DFT results

cubic SrTiO3 [Pm-3m] was studied in AM05, where its lowest optical phonon at the zone centre (negative if imaginary) equals -87.99 cm⁻¹.
ThOs2Si2 [I4/mmm] (-1.5% uniaxial strain along [001]) was studied in r²SCAN, where its lowest optical phonon at the zone centre (negative if imaginary) equals 97.96 cm⁻¹.
Within GGA-PBE, ZnPbCl6 [R-3] is found to have a lowest optical phonon at the zone centre (negative if imaginary) of 51.92 cm⁻¹.
Within PET-MAD-S 1.6 (machine-learned potential), ordered Mg0.5Zn0.5Se [P6_3mc] is found to have a lowest optical phonon at the zone centre (negative if imaginary) of 37.92 cm⁻¹.
RbNiCl3 [P63/mmc] (-2.25% biaxial strain in the (0001) plane, other dimensions held) was studied in SevenNet-l3i5 (machine-learned potential), where its lowest optical phonon at the zone centre (negative if imaginary) equals 47.17 cm⁻¹.
InGaPSb [Pmm2] (-2.4% biaxial strain in the (001) plane) was studied in PW91, where its lowest optical phonon at the zone centre (negative if imaginary) equals 48.72 cm⁻¹.
TiNbRh4 [F-43m] was studied in MACE-MPA-0 (machine-learned potential), where its lowest optical phonon at the zone centre (negative if imaginary) equals -71.42 cm⁻¹.
SiC2 [P-3m1] was studied in PET-OMAD-S (machine-learned potential), where its lowest optical phonon at the zone centre (negative if imaginary) equals 186.7 cm⁻¹.